Computed values

Crystal; Symmetry; System; Functional; Result
HfNb₄Mo; #51; (101) surface plane; r²SCAN; surface energy 2.35 J/m2
AsOCl; P212121; -; r2SCAN+rVV10; computed least direct gap 4.04 eV